Calculated properties

With DFT-PBEsol, we obtain for AlPSe4 (space group I-4) a calculated band gap of 1.05 eV.